vdW-DF2 predicts that a (100) slab of Ni₂AgSn (t_film ≈ 9 Å, surface ∥ parent {0001}_hex, Ge replacing the outermost Sn) has a work function of 4.6 eV.
rMS-RPBEl predicts that the (100) face of ScFeSi (P4/nmm, tetragonal) (film thickness 11.7 Å) has a work function of 3.8 eV.
r2SCAN predicts that the (112̄0) face of Ta₂V₂CN₃ (P3m1, trigonal) (film thickness 4.7 Å) has a work function of 3.8 eV.
r²SCAN+D3(BJ)-ATM predicts that the (010) face of FrRbO₄ (C2/m, monoclinic) (film thickness 6.4 Å) has a work function of 3.9 eV.
vdW-DF2 predicts that the (110) face of YSc₂Cu (Cmcm, orthorhombic) (film thickness 12.7 Å) has a work function of 2.5 eV.
HSE06 predicts that the (110) face of Hf₅Pd₃ (P4/mmm, tetragonal) (film thickness 4.6 Å) has a work function of 3.9 eV.
PBEsol predicts that a (101) slab of BaCo₂N₂ (about 8 Å thick, orientation given in the ordered crystal's axes, with copper in place of the outermost cobalt) has a work function of 3.1 eV.
GAM predicts that the (001) face of TiVSi₄ (C2/m, monoclinic) (film thickness 14.2 Å) has a work function of 4.2 eV.